Computed values

formula	space group	system	functional	E_vac − E_CBM [eV]
PtMgSr₃O₆(011̄2)	R3̄c	terminated by half a layer of SrMg, with O beneath, from the bulk band edges	HSE06 hybrid DFT	-1.18